L10 VRh was studied in r2SCAN meta-GGA, where its elastic constant (C11) equals 438 GPa, its elastic constant (C12) equals 130 GPa, its elastic constant (C13) equals 189 GPa, its elastic constant (C33) equals 394 GPa, its elastic constant (C44) equals 123 GPa and its elastic constant (C66) equals 43.3 GPa.